Simulation summary

Task: estimate the DD-PBE0 on r²SCAN geometries result for an excess Zr atom in non-crystalline HfO2 (charge state +1, EF at midgap, averaged over the lowest-energy site of each cell) (remark: not checked against measurements; a learned potential made the glass; charge or spin leaves the guest in some cells).
Answer: solution energy relative to a free Zr atom -6.27 eV

Task: estimate the hybrid DFT (HSE06) result for Ga on Zr's site next to Hf on Zr's site in monoclinic ZrO2 (space group P21/c) (charge 0, spin 1/2, about C1 symmetry, nucleus: Hf with 7 O at 2.04 to 2.27 Å, part of the defect, 5.76 Å from the atom with the most spin) (remark: a lower, rearranged state exists).
Answer: net unpaired spin inside the atomic Voronoi polyhedron 0.000 electrons